crystal, symmetry, method, result
SrCaAu4Sn2, R-3m, r²SCAN, spectral extent of optical hyperbolicity 0.00 eV; absorptive part ε2 of the interband dielectric function averaged from 800 to 2500 nm 56
Hf2NiCu3, P4mm, r²SCAN, volume per atom 15 Å^3/atom
Tl₂PbMnCl₆, "P1̄, triclinic", HSE06, theoretical minimum vertical gap between the valence and conduction bands 4.15 eV; theoretical band gap including spin-orbit coupling 3.72 eV
Sr₃Sc₂O₅Se, "P4/mmm, tetragonal", r²SCAN, me* 0.65 m_e
CsK₂Tl₃F₆, "C2/m, monoclinic", r²SCAN, average Bader charge of Cs 0.88 e; average Bader charge of K 0.88 e; average Bader charge of Tl 0.81 e; average Bader charge of F -0.84 e
CsPuGeS₄, "P1̄, triclinic", r²SCAN+rVV10, convex hull distance ΔE_hull 0.0 meV atom⁻¹; cohesive energy per atom 4.38 eV per atom; theoretical density 4.93 g/cm3; formation energy E_f calculated with spin–orbit coupling (SOC) -1.384 eV per atom
Mn₃O₄F₂, "P1̄, triclinic", r²SCAN+U, convex hull distance ΔE_hull 34 meV atom⁻¹; theoretical density 4.81 g/cm3
La₂Rh₄ZnSi₃, "P4̄m2, tetragonal", r²SCAN, unsigned quadrupole coupling constant (QCC) of Zn 6.47 MHz; highest Zn NQR frequency 1.94 MHz
BaAg₂SiTe₂S₂, "C2, monoclinic", r²SCAN+rVV10, barycentre of the filled part of the Te 5s band referenced to the valence band edge Ev -11.43 eV; 5p-projected electron count per Te site in the occupied bands 4.7; barycentre of the filled part of the Te 5p band referenced to the valence band edge Ev -2.87 eV; 3p-projected electron count per S site in the occupied bands 4.9; barycentre of the filled part of the S 3p band referenced to the valence band edge Ev -3.47 eV
PtI₂Cl₂, "Cmmm, orthorhombic", r²SCAN+rVV10, 5d-projected electron count per Pt site in the occupied bands 8.3; barycentre of the filled part of the Pt 5d band referenced to the valence band edge Ev -4.08 eV; 5p-projected electron count per I site in the occupied bands 4.9; barycentre of the filled part of the I 5p band referenced to the valence band edge Ev -2.64 eV; 3p-projected electron count per Cl site in the occupied bands 5.4; barycentre of the filled part of the Cl 3p band referenced to the valence band edge Ev -2.41 eV
Tl₂BiP₂S₇, "C2/c, monoclinic", r²SCAN shifted to the HSE06 gap + SOC, static refractive index n(0) 2.68; optical dielectric constant 7.17; index of refraction at 589 nm 3.02; birefringence in the long-wavelength limit 0.205; Δn(589 nm) 0.321; direct absorption onset at α = 1 μm⁻¹ 2.34 eV
CaLaY₂, "R3̄m, rhombohedral", r²SCAN, average QTAIM atomic volume of Ca 21.6 Å³; average QTAIM atomic volume of La 38.6 Å³; average QTAIM atomic volume of Y 42.3 Å³
Hf2Co3Cu4, Fmmm, r²SCAN, volume per atom 13 Å^3/atom
TaCoAl₂, "P4/mmm, tetragonal", r²SCAN, CIELAB lightness L* 76; color coordinate a* 2; b* value 1; metric chroma C*ab 2
CuAsTe, "Pnma, orthorhombic", r²SCAN, average Bader charge of Cu 0.20 e; average Bader charge of As -0.02 e; average Bader charge of Te -0.18 e
Pr₂Pd₂Pb, "P4/mbm, tetragonal", r²SCAN, unscreened intraband plasma energy 3.76 eV; minimum unscreened plasma energy over polarizations 3.29 eV; first (lowest) plasmon energy 10.36 eV; solar absorptance of an opaque sample 44 %; VLT (10 nm film) 28 %; spectral extent of optical hyperbolicity 0.00 eV
CaTiSe₃, "P6₃/mmc, hexagonal", r²SCAN+rVV10, DOS(EF) 0.30 per eV per atom
MgMn₂Se₃, "Immm, orthorhombic", r²SCAN, unsigned quadrupole coupling constant (QCC) of Mn 0.192 MHz; highest Mn NQR frequency 0.058 MHz
V₄W₅, "C2/m, monoclinic", r²SCAN, formation energy from the elements -0.1 eV per atom
CaPd₄P₃, "P4/mmm, tetragonal", r²SCAN, volume-specific absorption cross-section σ_abs/V of a small sphere in H₂O (400–700 nm) 22 μm²/μm³; volume-specific absorption cross-section σ_abs/V of a small sphere in H₂O (700–1350 nm) 9.1 μm²/μm³
Ca₃Co₄Sn₄, "I4̄3m, cubic", r²SCAN, N(EF) with SOC 0.80 per eV per atom
Ba₃Rh₇Si₂, "R3̄m, rhombohedral", r²SCAN, unscreened plasma frequency 2.63 eV; rms Fermi velocity ⟨v_F²⟩^(1/2) 3.00 ×10⁵ m/s; figure of merit ρ0λ 23.4 ×10⁻¹⁶ Ω m²; lowest plasma frequency ωp 2.58 eV; ħω_p (max) 2.72 eV; ρλ product along the best axis 22.0 ×10⁻¹⁶ Ω m²
NaUGeO₅, "C2/c, monoclinic", r²SCAN+U shifted to the HSE06 gap, n(589 nm) at 13° from the a axis 1.84; RI at 589 nm (along b) 1.85; refractive index at 589 nm at 11° to the c axis 1.91
Cs₂LiMn(CN)₆, "Fm3̄m, cubic", r²SCAN, average Bader charge of Cs 0.92 e; average Bader charge of Li 0.92 e; average Bader charge of Mn 1.43 e; average Bader charge of C 0.74 e; average Bader charge of N -1.44 e